{"compound": "W7TaN8", "space_group": "Pm, monoclinic", "method": "GGA-PBEsol", "average DOS within approximately ±0.4 eV of the Fermi level [states/eV per atom]": 0.467}
{"compound": "CuCaO2", "space_group": "P4/mmm, tetragonal", "method": "GGA-PBE", "average DOS within approximately ±0.4 eV of the Fermi level [states/eV per atom]": 0.188}
{"compound": "Ni5Pt4Fe3", "space_group": "P2/m, monoclinic", "system": "neutral platinum vacancy, periodic cell with 24 atoms", "method": "GGA-PBEsol", "average DOS within approximately ±0.4 eV of the Fermi level [states/eV per atom]": 0.935, "near-EF spin polarization [%]": -47.63, "total spin magnetic moment of the cell [Bohr magnetons]": 27.48, "highest spin moment of any atom [Bohr magnetons]": 3.069}
{"compound": "Ga6N5P", "space_group": "P3m1, trigonal", "method": "LDA", "average DOS within approximately ±0.4 eV of the Fermi level [states/eV per atom]": 0.047}
{"compound": "In2Ga3Sb5", "space_group": "Cm", "method": "GGA-PBEsol", "remark": "doubtful: it relaxed to a cell whose proportions differ from the given one's by over 8%", "average DOS within approximately ±0.4 eV of the Fermi level [states/eV per atom]": 0.056}
{"compound": "Ti3AlC2 (titanium aluminum carbide 312)", "space_group": "P63/mmc, hexagonal", "method": "PW91", "average DOS within approximately ±0.4 eV of the Fermi level [states/eV per atom]": 0.325}
{"compound": "NbSe2 (niobium diselenide)", "space_group": "P63/mmc, hexagonal", "system": "neutral selenium vacancy (site 2 of 2), periodic cell with 36 atoms", "method": "PBE+D3(BJ)", "average DOS within approximately ±0.4 eV of the Fermi level [states/eV per atom]": 0.563}
{"compound": "MnP-type FeP", "space_group": "Pnma", "method": "r²SCAN", "average DOS within approximately ±0.4 eV of the Fermi level [states/eV per atom]": 0.159, "highest spin moment of any atom [Bohr magnetons]": 1.030, "experiment": "ordered moment = 0.46 μB (for Fe, 4.2 K, Fe I site)"}